Crystal & Symmetry & Case & Functional & Remark & Result \\
\hline
Ni2Ga2Sn & P-3m1 & - & r2SCAN meta-GGA & - & average volume per atom 15.2 A^3/atom \\
FeCo3Sn8 & P422 & - & DFT (PBEsol) & - & mean density of states in a window of roughly ±0.4 eV centred on E_F 0.705 states/eV per atom; isotropic shear modulus μ (Hill approximation) 66.12 GPa; Hill Young's modulus E_H 167.7 GPa; maximum phonon frequency at Γ (simulation cell) 234.4 cm-1; E_mix (ref. FeSn2 and CoSn2, both I4/mcm) 11.20 meV per atom; ν (Hill average) 0.268 \\
Sc5AlN6 & P-3m1 & - & DFT (PBEsol) & - & average volume per atom 10.7 A^3/atom \\
Zn3Cd4S6Se & R3m, #160 & +0.5% biaxial strain in the (0001) plane & Stillinger-Weber (force field) & without LO-TO splitting & highest optical phonon frequency at Γ 444 cm-1 \\
Ba2MgSe3 & Immm & - & DFT (PBEsol) & - & formation energy -1.68 eV/atom \\
Y-Zn-Ga compound YZnGa3 & I4mm, #107 & - & PET-OMAD-S (machine-learned potential) & - & formation energy -0.44 eV/atom \\
hafnium vanadium oxide HfV2O & Cmmm, #65 & - & HSE06 hybrid DFT & doubtful: it relaxed to a cell whose proportions differ from the given one's by over 8% & formation energy -1.15 eV/atom \\
V-Pd-Zn-Cd compound V3Pd6ZnCd2 & Cmmm, #65 & - & DFT (PBEsol) & - & formation energy -0.32 eV/atom \\